{"formula": "GaIn₃N₂Sb₂", "sg": "Pm", "xc": "r2SCAN+rVV10", "lattice constant a [Å]": 5.799, "lattice constant b [Å]": 3.251, "lattice constant c [Å]": 8.888, "density [g/cm³]": 6.799, "mean distance to the nearest neighbour [Å]": 2.263, "β of the conventional cell [°]": 91.67}
{"formula": "C₃H₁₂GaN", "sg": "R3m", "xc": "HSE06+D3(BJ)", "mean electron effective mass [m_e]": 2.74}
{"formula": "AuAlSe₂", "sg": "R3̄m", "xc": "hybrid DFT (HSE06)", "volume [Å³/atom]": 23.0}
{"formula": "Ti8NiZn3", "sg": "P4/mmm", "xc": "DFT-PBEsol", "lowest optical phonon at the zone centre (negative if imaginary) [cm⁻¹]": 62.42}
{"formula": "ZrTa₅B₆", "sg": "C2/m", "case": "-1% biaxial strain parallel to (001)", "xc": "DFT (r2SCAN)", "volume [Å³/atom]": 12.3}
{"formula": "CsFe₂P₂", "sg": "I4/mmm", "case": "at the lattice parameters of CsFe₂As₂", "xc": "DFT (r2SCAN)", "remark": "doubtful", "net magnetic moment [μB/atom]": 0.35}
{"formula": "Ir₃Te₂", "sg": "R32", "xc": "DFT (LDA)", "volume [Å³/atom]": 19.6}
{"formula": "C6H16O14", "sg": "P-1", "case": "at 2 GPa", "xc": "DFT (LDA)", "calculated smallest direct gap [eV]": 5.353}
{"formula": "Ca₂W₂N₅", "sg": "C2/m", "xc": "DFT (r2SCAN)", "density of states within about 0.2 eV of the Fermi level [states/eV per atom]": 0.176}
{"formula": "LaIrRhPt₃", "sg": "Imma", "xc": "AM05", "density of states within about 0.4 eV of the Fermi level [states/eV per atom]": 0.791}
{"formula": "AuSO₄", "sg": "I4̄", "xc": "MACE-MPA-0 (machine-learned potential)", "formation energy [eV/atom]": -0.92}
{"formula": "VMoO₂", "sg": "R3̄m", "xc": "DFT (r2SCAN)", "calculated band gap [eV]": 0.00}
{"formula": "MoReS₄", "sg": "P6̄m2", "xc": "revTPSS", "reflectance at 589 nm [%]": 37.46, "refractive index at 589 nm": 3.987, "extinction coefficient at 589 nm": 0.793, "refractive index at 193 nm": 1.746, "extinction coefficient at 193 nm": 2.362}
{"formula": "TaVGe", "sg": "Imma", "xc": "DFT (LDA)", "remark": "doubtful: it includes the strain energy of another functional's geometry", "formation energy [eV/atom]": -0.28}
{"formula": "Ru₄PtNi", "sg": "Pm", "xc": "hybrid DFT (HSE06)", "calculated band gap [eV]": 0.00}
{"formula": "CrAl", "sg": "Fd3̄m", "xc": "mBEEF", "net magnetic moment [μB/atom]": 0.00}